Simulation summary

1. low-cristobalite SiO₂(101) (single-silanol coverage: 4.9 nm⁻²), band of the Si-O stretch of OH bonded to Hf and Si (one mode per cell) at the reacting site before the step O-HfBr3* + H → O-HfBr2* + HBr (earlier: HfBr4 binds at O-H and loses Br as HBr), 1.6 nm² cell: r2SCAN+rVV10 (remark: not checked against measurements; less sure, as it couples to atoms that were held) infrared intensity (per cell, field normal to the surface) 39 km/mol
2. (0001) face of beta-Si₃N₄ carrying 6.0 NH₂ sites and 6.0 NH sites per nm², band of the N-H stretch of hydrogen-bonded NH2 bonded to Hf and Si (one mode per cell) at the reacting site before the step N-HfCl3* + NH3 → N-HfCl2(NH2)* + HCl (earlier: HfCl4 binds at N-H and loses Cl as HCl), 1.5 nm² cell: PBEsol (remark: not checked against measurements) infrared intensity (per cell, field normal to the surface) 43 km/mol